Calculated properties

Compound, Symmetry, Method, Result
Cd2MnBr6, P-31m, r2SCAN+U+rVV10, electron mass (in the ab plane) 0.31 m_e; electron mass (along c) 0.38 m_e
Cs2MnAuSe4, Amm2, r2SCAN+rVV10, electron mass (along a) 0.26 m_e; electron mass (along c) 1.8 m_e; electron mass (along b) 2.1 m_e
CaInGaF6, P312, r2SCAN, electron mass (in the ab plane) 0.73 m_e; electron mass (along c) 0.56 m_e
CsCaInCl6, P312, r2SCAN+rVV10, electron mass (in the ab plane) 0.97 m_e; electron mass (along c) 0.98 m_e
Ag2TiF8, P-3m1, r2SCAN, electron mass (in the ab plane) 14 m_e; electron mass (along c) 0.37 m_e
FrH2, C2/m, r2SCAN+rVV10, electron mass (at 2° from [101]) 0.61 m_e; electron mass (at 14° from [10−1]) 0.66 m_e; electron mass (along b) 2.0 m_e
C18H20N2NiO4, P-1, r2SCAN+rVV10, electron mass (at 17° from [10−1]) 17 m_e; electron mass (at 12° from a) 49 m_e
KCeAuS3, Cmcm, r2SCAN+rVV10, electron mass (along a) 17 m_e
Ba2SrTc2N6, C2/m, r2SCAN, electron mass (along c) 0.87 m_e; electron mass (along b) 1.6 m_e; electron mass (normal to the bc plane) 7.0 m_e
LaInO3, Imma, r2SCAN, electron mass (along a) 0.37 m_e; electron mass (along b) 0.45 m_e; electron mass (along c) 0.62 m_e
SrI2, Pnma, r2SCAN+rVV10, electron mass (along b) 0.57 m_e; electron mass (along c) 0.84 m_e; electron mass (along a) 0.90 m_e
Cs3VBr7, P4/mbm, r2SCAN+U+rVV10, electron mass (in the ab plane) 1.6 m_e; electron mass (along c) 1.1 m_e
RbCu2TaSe4, Ama2, r2SCAN+rVV10, electron mass (along a) 1.1 m_e; electron mass (along c) 1.8 m_e; electron mass (along b) 9.1 m_e
C4H10N12O2, Cc, r2SCAN+rVV10, electron mass (along a) 3.9 m_e
Cu3NbSeS3, R3m, r2SCAN, electron mass (in the ab plane) 1.3 m_e; electron mass (along c) 1.1 m_e
C13H13N3OS, P21, r2SCAN+rVV10, electron mass (along b) 10 m_e; electron mass (at 11° from [101]) 22 m_e; electron mass (at 11° from [10−1]) 30 m_e